We ran SOGGA on PSeBr (space group R3m) (remark: doubtful) and found that its average ε∞ is 14.22 and its zero-frequency electronic refractive index (directional average) is 3.771. We ran DFT-r2SCAN on Mg2CdZnSe2S2 (space group Cm, no. 8) and found that its average ε∞ is 4.882 and its zero-frequency electronic refractive index (directional average) is 2.209.